First-principles data

[GGA-PBEsol] Pu2Fe [P-62m] (remark: doubtful: the result may have an error that comes from the set-up or the analysis): d_avg (Fe site to first-shell neighbours) = 2.772 Å